Sr₂CaTi₃O₉ (space group Pm, No. 6) | HSE06 | computed band gap including spin-orbit coupling 3.71 eV
NiAu₅In₄ (space group C2/m, No. 12) | r2SCAN | V/N 20.4 Å^3/atom
CaLaMg₂Au₄ (space group P4/mmm, No. 123) | r2SCAN | Re(ε) at 633 nm -9.5 | imaginary part of the dielectric constant at a wavelength of 633 nm 6.8
CaYAuSe₃ (space group Cmcm, No. 63) | r2SCAN | c-axis hole effective mass 0.45 m_e | hole effective mass along the a axis 0.93 m_e | hole eff. mass (b direction) 2.1 m_e
AgAl₄ (space group Immm, No. 71) | r2SCAN | spectral width of the indefinite-permittivity range 0.00 eV | ⟨ε_2^inter⟩ (800–2500 nm) 48
CsNdCdTe₃ (space group Cmcm, No. 63) | r2SCAN+rVV10 shifted to the HSE06 gap (remark: 4f levels left out) | computed absorption onset relative to the band gap 0.16 eV | optical absorption edge at 10 μm⁻¹ (direct transitions only) 2.77 eV | coefficient of direct absorption for 589 nm light 0.00 per μm | ideal solar conversion efficiency of a 0.5 micron thick PV cell without phonon-assisted absorption 15.1 %
Li2BaPa2O7 (space group I4/mmm) | r2SCAN | VB1–VB2 splitting 0.00 eV
Gd2Mo4O15 (space group P-1) | r2SCAN | elastic constant C45 -0.9 GPa | elastic constant C46 -3.5 GPa | elastic constant C56 -0.1 GPa